{"formula": "Hg3Zn3Se4S2", "sg": "Fdd2, No. 43", "xc": "DD-r2SCANH with spin-orbit coupling", "calculated band-gap energy [eV]": 1.23}
{"formula": "PbCrO4", "sg": "I41/amd", "measured": "PbCrO4 (P21/c): band gap 2.3 eV", "xc": "HSE06 hybrid DFT", "calculated band-gap energy [eV]": 2.84}
{"formula": "Ga15TcON15", "sg": "Cm", "xc": "HSEsol", "calculated band-gap energy [eV]": 1.09}
{"formula": "NaOH", "sg": "P4/nmm, No. 129", "xc": "r2SCAN+rVV10", "calculated band-gap energy [eV]": 4.16}
{"formula": "CaMgSbBr", "sg": "P63mc, No. 186", "xc": "r2SCAN+rVV10", "calculated band-gap energy [eV]": 2.01}
{"formula": "RhTaO4", "sg": "Pca21, No. 29", "xc": "HSEsol", "calculated band-gap energy [eV]": 2.98}
{"formula": "GaAsO4", "sg": "C2221, No. 20", "xc": "G0W0 with spin-orbit coupling", "calculated band-gap energy [eV]": 6.71}
{"formula": "IrPd2Al2Pb", "sg": "P4/nmm, No. 129", "xc": "r2SCAN meta-GGA", "calculated band-gap energy [eV]": 0.00}
{"formula": "Zr3CuS", "sg": "Cmcm, No. 63", "xc": "HSE06 hybrid DFT", "calculated band-gap energy [eV]": 0.00}
{"formula": "MgSi2O5", "sg": "Ima2, No. 46", "xc": "HSEsol", "calculated band-gap energy [eV]": 6.64}
{"formula": "TmV17B36", "sg": "P6/mmm, No. 191", "xc": "DFT (PBEsol)", "remark": "4f levels left out", "calculated band-gap energy [eV]": 0.00}
{"formula": "CaInGaO4", "sg": "Pnma, No. 62", "xc": "HSE06 hybrid DFT", "calculated band-gap energy [eV]": 3.90}